Calculated properties

YMgB8 [Pmc21, no. 26] by r2SCAN -> formation energy per atom -0.35 eV/atom
Fe(OH)Cl [I-4, no. 82] by r2SCAN -> calculated energy gap 0.88 eV